MgZnO₂ [R3m], -2.4% isotropic strain within the (0001) plane | rigid-ion Morse (force field) | total energy per atom referenced to zero strain 10.36 meV/atom | mean biaxial stress (tension positive) -5.957 GPa
SnPbSi4Ge6 [Pm], -1.5% biaxial strain in the (010) plane | DFT (r2SCAN) | total energy per atom referenced to zero strain 5.974 meV/atom | mean biaxial stress (tension positive) -2.561 GPa
Ga₄TeSe₃ [P3m1], [11-20] axis strained uniaxially by +2.25% | rVV10 | total energy per atom referenced to zero strain 2.766 meV/atom | uniaxial stress (tension positive) 1.423 GPa
Cd₂MnSeTe₂ [Imm2], -2% isotropic strain within the (001) plane | MACE-MPA-0 (machine-learned potential) | total energy per atom referenced to zero strain 3.338 meV/atom | mean biaxial stress (tension positive) -0.813 GPa
Zr3GeO8 [I-42m], +0.8% biaxial strain in the (001) plane | DFT (LDA) | total energy per atom referenced to zero strain 2.140 meV/atom | mean biaxial stress (tension positive) 4.094 GPa
KLaO₂ [R-3m], +2.4% isotropic strain within the (10-10) plane | DFT-PBE | total energy per atom referenced to zero strain 8.517 meV/atom | mean biaxial stress (tension positive) 2.826 GPa
Hf₃ZrO₈ [Amm2], -0.8% isotropic strain within the (001) plane | MACE-MPA-0+D3(BJ) (machine-learned potential) | total energy per atom referenced to zero strain 2.609 meV/atom | mean biaxial stress (tension positive) -4.764 GPa
ZnCdTe₂ [P-4m2], +3.6% isotropic strain within the (001) plane | PBEsol+D3(BJ)+U | total energy per atom referenced to zero strain 11.15 meV/atom | mean biaxial stress (tension positive) 1.612 GPa
Pb₂HfZrO₆ [P4mm], +1.6% isotropic strain within the (110) plane | DFT (r2SCAN) | total energy per atom referenced to zero strain 5.514 meV/atom | mean biaxial stress (tension positive) 3.913 GPa
pilsenite (Bi4Te3) [R-3m], -3% biaxial strain in the (0001) plane | DFT-PBE | total energy per atom referenced to zero strain 12.22 meV/atom | mean biaxial stress (tension positive) -1.827 GPa
MnAl [Pm-3m], +4.5% shear strain between [110] and [001] | PET-OMat-S (machine-learned potential) | total energy per atom referenced to zero strain 9.396 meV/atom | σ_shear 5.319 GPa
GeSiO4 [Cmmm], +1.5% shear strain between [001] and [010] | DFT (LDA) | total energy per atom referenced to zero strain 0.991 meV/atom | σ_shear 2.527 GPa